DFT results

1. In0.25Al0.75P/GaP, coherently strained to (001)-oriented GaP: HSE06 + spin-orbit coupling electron barrier from the first layer into the second 0.490 eV, hole barrier from the first layer into the second -0.289 eV, calculated first layer's gap 2.017 eV, calculated second layer's gap 2.218 eV
2. Cu2ZnGeTe4(100)/Ga2Te5(121) heterointerface: r2SCAN+rVV10 with HSE06 band edges valence offset (film less substrate) 0.37 eV, conduction offset (film less substrate) -0.74 eV